Computed values

At the DFT-HSE06 level, PbZnS2 (lead zinc sulfide) (P4/mmm) (remark: doubtful: it includes the strain energy of another functional's geometry) shows an E_form of -0.4 eV/atom.
According to PBEsol+SOC, MnInGe (manganese indium germanide) (I4mm) (keeping the MnAlGe lattice) has a theoretical energy band gap of 0.2 eV.
At the DFT-PBEsol level, CaIrIn (Pnma) shows a density of states within about 0.4 eV of the Fermi energy of 0.459 states/eV per atom, a Hill-averaged shear modulus G_H of 30.22 GPa, a VRH Young's modulus of 81.60 GPa, a Poisson's ratio (Hill) of 0.350, a polycrystalline longitudinal elastic wave velocity v_l of 3.813 km/s and a shear sound speed (polycrystalline) of 1.832 km/s.
According to DFT-HSE06, Sc6As4TeS (C2/m) (+2% uniaxial strain parallel to [001]) has a density of states within about 0.4 eV of the Fermi energy of 0.287 states/eV per atom.
According to DFT-r2SCAN, CsYCl2Br2 (R3m) (keeping the RbYCl2Br2 lattice) has a ⟨d_NN⟩ of 2.865 Å and an average Cs-site bond length (8 nearest neighbors) of 3.467 Å.
At the MACE-MPA-0 (machine-learned potential) level, the Mn-Fe-Pd-Ni compound MnFe3PdNi5 (Pmm2) shows an average volume per atom of 12 Å³/atom.
According to DFT-r2SCAN, m-Nb12O29 (biaxial ε_∥ = +0.8%, (100) plane) has a longest O–neighbour distance in the first coordination sphere of 2.397 Å and a perpendicular strain ε_⊥ along the (100) normal of -0.764 %.
At the r²SCAN-L level, Mg2Hg4SSe5 (P3m1) (biaxial ε_∥ = -1%, (0001) plane) shows an average volume per atom of 28 Å³/atom.
According to r²SCAN0, ZrSn2S4Se2 (C2/m) (biaxial ε_∥ = -1.5%, (001) plane) has a theoretical minimum direct band gap of 2.273 eV.
According to DFT-r2SCAN, the Ti-Fe-Co compound Ti4FeCo3 (P4/mmm) has a magnetic moment of 0.3 μB per atom.
According to DFT-r2SCAN, Ga2SnTe (I-42d) (+3% uniaxial strain along [100], other dimensions held) has a ⟨d_NN⟩ of 2.682 Å, a smallest first-neighbour distance of tellurium of 2.783 Å and a longest Te–neighbour distance in the first coordination sphere of 2.792 Å.
According to vdW-DF-cx, MgZn2Cl6 (C2/m) (-1.5% biaxial strain in the (001) plane) has an electron band mass of 0.45 m_0.